{"compound": "tetragonal Ba₂Rh₃PtSb₄", "space_group": "P4̄m2", "method": "r2SCAN", "Re(ε) at 633 nm": -1.3, "ε″(633 nm)": 9.9}
{"compound": "rhombohedral Y₅Hf₃N₈", "space_group": "R3̄m", "method": "r2SCAN", "R(450 nm) [%]": 12, "R(550 nm) [%]": 6, "R(633 nm) [%]": 74, "R(650 nm) [%]": 78}
{"compound": "monoclinic InRuI₆", "space_group": "C2", "method": "r2SCAN+rVV10", "VBM-referenced center of mass of the occupied I 5p partial DOS [eV]": -2.35}
{"compound": "rhombohedral SbAs₃", "space_group": "R3m", "method": "r2SCAN+rVV10", "unscreened Drude plasma frequency ħω_p [eV]": 2.36, "lowest plasmon excitation energy [eV]": 17.99, "solar absorptance at zero transmittance [%]": 41, "visible light transmittance of a 10 nm film [%]": 14, "width of the hyperbolic frequency range [eV]": 0.00, "mean interband ε″ (800–2500 nm)": 38}